DFT results

compound	symmetry	case	functional	remark	result
hexagonal antimony pentachloride	P6_3/mmc	at 0.5 GPa	r²SCAN+D3(BJ)	-	mean electron effective mass 0.41 electron masses
BaKBiTe3	P21/m	-	r²SCAN	-	hole mass (harmonic mean over directions) 1.108 m_e
triclinic Y3CuO6	P-1	-	MACE-MPA-0 (machine-learned potential)	-	lowest optical phonon at the zone centre (negative if imaginary) 82.85 cm⁻¹
monoclinic MoIrNi	P2_1/m	-	SevenNet-l3i5 (machine-learned potential)	doubtful: it relaxed to a cell whose proportions differ from the given one's by over 8%	volume 13.6 Å³ per atom
orthorhombic Ga4N2PAs	Pmm2	-	rev-vdW-DF2	-	density of states within about 0.2 eV of the Fermi level 0.104 states/eV per atom
monoclinic BaSr2Ca3O6	C2	-	r²SCAN	-	theoretical band gap 3.18 eV
monoclinic BaSrBi4O8	Cm	-	r²SCAN+D3(BJ)	-	lattice constant a 19.42 Å; lattice constant b 4.384 Å; lattice constant c 6.080 Å; density 7.636 g/cm³; mean distance to the nearest neighbour 2.142 Å; β of the conventional cell 92.80 °
NiO	R3m	-	GGA-PBEsol	-	net magnetic moment 0.84 μB per atom
tetragonal NbMnPd6	P4/mmm	at 10 GPa	HSE	-	theoretical band gap 0.00 eV
trigonal AlBNP	P3m1	-	r²SCAN	-	density of states within about 0.4 eV of the Fermi level 0.122 states/eV per atom
Cu6Ge	R-3m	-	DFT-LDA	-	density of states within about 0.2 eV of the Fermi level 0.288 states/eV per atom
Rb2CaHgF6	Fm-3m	-	PET-MAD-S 1.6 (machine-learned potential)	-	volume 18.1 Å³ per atom
trigonal RbCuScF6	P312	keeping the RbCuAlF6 lattice	PBEsol+DMFT	-	largest lasting moment of a d shell in the paramagnet 0.955 μB; largest instantaneous moment of a d shell 0.979 μB
tetragonal manganese mononitride	I4/mmm	-	PET-OMat-S (machine-learned potential)	-	bulk modulus 137 GPa
trigonal AuAgCu2In2	P3m1	-	r²SCAN	-	density of states within about 0.2 eV of the Fermi level 0.222 states/eV per atom
Ca2PdGa3	Fmmm	-	GGA-PBEsol	-	formation energy -0.60 eV per atom